DFT results

Formula & Symmetry & Functional & ω$_p$ [eV] & √⟨v_F²⟩ [×10⁵ m/s] & ρλ [×10⁻¹⁶ Ω m²] & Smallest intraband plasma frequency [eV] & Largest intraband plasma frequency [eV] & Resistivity–mean free path product along the best axis [×10⁻¹⁶ Ω m²] \\
\hline
Fe$_2$Si & P$\bar{3}$m1 & DFT-r2SCAN & 3.20 & 4.05 & 21.3 & 0.59 & 3.90 & 14.6 \\
Sc2ZrCu & P4/mmm & DFT-r2SCAN & 3.69 & 3.38 & 13.0 & 3.16 & 3.93 & 11.4 \\